{"formula": "tetragonal Sr2MgPd3Sn4", "sg": "P-4m2, No. 115", "xc": "r²SCAN", "imaginary part of the interband dielectric function at 3 eV": 6.6, "imaginary part of the interband dielectric function at 5 eV": 5.5}
{"formula": "Ca2PtCu3Al4", "sg": "P-4m2", "xc": "r²SCAN", "imaginary part of the interband dielectric function at 3 eV": 4.9, "imaginary part of the interband dielectric function at 5 eV": 5.5}
{"formula": "orthorhombic Ca3RhSi3", "sg": "Cmcm, No. 63", "xc": "r²SCAN", "imaginary part of the interband dielectric function at 3 eV": 8.8, "imaginary part of the interband dielectric function at 5 eV": 7.4}
{"formula": "HgSnBi2", "sg": "R-3m", "xc": "r²SCAN+rVV10", "imaginary part of the interband dielectric function at 3 eV": 4.0, "imaginary part of the interband dielectric function at 5 eV": 1.5}
{"formula": "tetragonal MgZrIr2", "sg": "P4/mmm, No. 123", "xc": "r²SCAN", "imaginary part of the interband dielectric function at 0.5 eV": 36, "imaginary part of the interband dielectric function at 0.75 eV": 46, "imaginary part of the interband dielectric function at 1 eV": 41, "imaginary part of the interband dielectric function at 1.25 eV": 39, "imaginary part of the interband dielectric function at 1.5 eV": 35, "imaginary part of the interband dielectric function at 2 eV": 26}
{"formula": "Ca3Cu4Al2", "sg": "C2/m", "xc": "r²SCAN", "imaginary part of the interband dielectric function at 3 eV": 3.8, "imaginary part of the interband dielectric function at 5 eV": 5.4}
{"formula": "cubic Ti3ZnN", "sg": "Pm-3m, No. 221", "xc": "r²SCAN", "imaginary part of the interband dielectric function at 0.5 eV": 26, "imaginary part of the interband dielectric function at 0.75 eV": 27, "imaginary part of the interband dielectric function at 1 eV": 20, "imaginary part of the interband dielectric function at 1.25 eV": 18, "imaginary part of the interband dielectric function at 1.5 eV": 25, "imaginary part of the interband dielectric function at 2 eV": 23}
{"formula": "orthorhombic ErSi (erbium monosilicide)", "sg": "Pnma, No. 62", "xc": "r²SCAN", "imaginary part of the interband dielectric function at 0.5 eV": 13, "imaginary part of the interband dielectric function at 0.75 eV": 21, "imaginary part of the interband dielectric function at 1 eV": 24, "imaginary part of the interband dielectric function at 1.25 eV": 16, "imaginary part of the interband dielectric function at 1.5 eV": 14, "imaginary part of the interband dielectric function at 2 eV": 13}